At the GGA-PBE level, ordered In₀.₅Ga₀.₅P₀.₅Sb₀.₅ (space group Pmm2) (+2.4% (100) biaxial strain) shows a maximum first-shell bond length around antimony of 2.828 Å and a strain along the (100) plane normal of -1.349 %.
According to GGA-PBEsol, InNi₂Sb (space group P2₁) (at 6 GPa) has a maximum first-shell bond length around antimony of 2.705 Å and a relative volume change of -5.553 %.
At the r²SCAN level, AlGa₆Sb₇ (space group Imm2) (+0.5% (001) biaxial strain) shows a maximum first-shell bond length around antimony of 2.680 Å and a strain along the (001) plane normal of -0.439 %.
At the PBE+D3(BJ) level, BiSbSe₃ (space group Pnma) ([010] axis strained uniaxially by -2%) shows a maximum first-shell bond length around antimony of 3.044 Å and an average transverse strain of 0.571 %.
At the GGA-PBEsol level, Al3GaSb2As2 (space group Cmm2) (+1.2% biaxial strain in the (001) plane) shows a maximum first-shell bond length around antimony of 2.641 Å and a strain along the (001) plane normal of -1.189 %.
At the GGA-PBE level, ordered Ga₀.₄Al₀.₆Sb (space group Cm) (-3% (001) biaxial strain) shows a maximum first-shell bond length around antimony of 2.687 Å and a strain along the (001) plane normal of 2.297 %.
According to LDA, In2GaAlSb4 (space group Pmm2) (-2% uniaxial strain along [010]) has a maximum first-shell bond length around antimony of 2.775 Å and an average transverse strain of 0.544 %.
At the r²SCAN level, ordered AlAs₀.₈₇₅Sb₀.₁₂₅ (space group Pm) ([010] axis strained uniaxially by -2.4%) shows a maximum first-shell bond length around antimony of 2.634 Å and an average transverse strain of 0.556 %.
At the GGA-PBEsol level, Ge₂Sb₂SeTe₄ (space group Cm) (-1.6% (001) biaxial strain) shows a maximum first-shell bond length around antimony of 3.118 Å and a strain along the (001) plane normal of 0.743 %.
According to GGA-PBEsol, valentinite (Sb₂O₃) has a maximum first-shell bond length around antimony of 2.064 Å.
According to PBE+D3(BJ), Sb4S3Te3 (space group C2/m) (+1.5% biaxial strain in the (100) plane) has a maximum first-shell bond length around antimony of 3.065 Å and a strain along the (100) plane normal of -1.510 %.
According to GGA-PBE, Ga5AsSb4 (space group Imm2) has a maximum first-shell bond length around antimony of 2.695 Å.
According to GGA-PBEsol, Pb2SbNbO6 (space group Amm2) (+2.4% biaxial strain in the (001) plane) has a maximum first-shell bond length around antimony of 2.165 Å.
According to PBE+D3(BJ), BiSb₃SeTe₅ (space group Cm) (+1.6% (010) biaxial strain) has a maximum first-shell bond length around antimony of 3.240 Å and a strain along the (010) plane normal of -0.894 %.
According to GGA-PBEsol, In₇Au₄Sb (space group Amm2) ([010] axis strained uniaxially by -1.5%) has a maximum first-shell bond length around antimony of 2.861 Å and an average transverse strain of 0.507 %.
According to GGA-PBE, CdSb (space group Pbca) (-3% biaxial strain in the (010) plane) has a maximum first-shell bond length around antimony of 3.117 Å and a strain along the (010) plane normal of 2.901 %.